DFT results

We ran PBE+U on Ba4EuAl2Si7 [C2/m] and found that its maximum local spin moment is 6.740 Bohr magnetons.

We ran MACE-MPA-0 (machine-learned potential) on Si6Ge5Sn [P3m1] and found that its heat of formation is 0.05 eV atom⁻¹.

We ran r2SCAN+D3(BJ)-ATM on delta-GaSe ((0001) biaxial strain, ε = +1.2%) and found that its lowest zone-centre optic mode frequency (negative when imaginary) is 11.97 cm⁻¹.

We ran DFT-r2SCAN on Sr2ZrTiO6 [I4/m] (uniaxial strain ∥ [110]: -1.5%) and found that its average volume per atom is 12.8 Å^3/atom.

We ran DFT-PBE on CsRbPb2I6 [P4/mmm] and found that its harmonic average of the effective mass of holes over crystal directions is 0.111 m0.

When AgBF4 [Cmcm] is calculated with DFT-PBE, the Debye temperature from elastic wave velocities is 178.5 K.

In experiments on AgCNS (C2/c), the formation enthalpy is 21 kcal/mol. When AgCNS [P63mc] is calculated with DFT (LDA), the heat of formation is 0.26 eV atom⁻¹.

We ran HSE06@PBE on cubic CsSnBr3 and found that its calculated E_gap is 0.66 eV.

We ran rSCAN on Ba2PSbS6 [Fm-3m] and found that its calculated E_gap is 0.00 eV.

We ran SevenNet-l3i5 (machine-learned potential) on Hf8C5 [R-3m] and found that its average volume per atom is 15.5 Å^3/atom.

We ran DFT-PBEsol on Zn2HfSnO6 [R3] (at 4 gigapascals) and found that its lowest zone-centre optic mode frequency (negative when imaginary) is 93.35 cm⁻¹, its average high-frequency dielectric constant is 4.637, its isotropically averaged refractive index n(λ → ∞) is 2.153 and its birefringence (n_e − n_o) is -0.040.

We ran DFT-PBEsol on Ti2IrNi [Fm-3m] and found that its calculated E_gap is 0.00 eV.